With r2SCAN meta-GGA, we obtain for Sn segregant at the Ta-terminated Ir(111)/WC-type TaN(0001) coincidence interface (on the most loosely packed Ir site, 1.02 nm²/solute, 16:13 matched surface cells, rotated 13.9°, TaN strained by 2.7%/2.7%) (remark: not checked against measurements; an idealized interface, with no sites tried inside the TaN) an E_seg relative to a substitutional site in bulk Ir (negative if bound) of 0.44 eV.

With r2SCAN meta-GGA, we obtain for W segregated at the Σ9 (221)[1-10] symmetric tilt grain boundary in fcc Ir (replacing the most tightly squeezed iridium atom, one solute atom for every 0.89 nm²) (remark: this method missed its lab check) an E_seg relative to a substitutional site in bulk Ir (negative if bound) of 0.12 eV.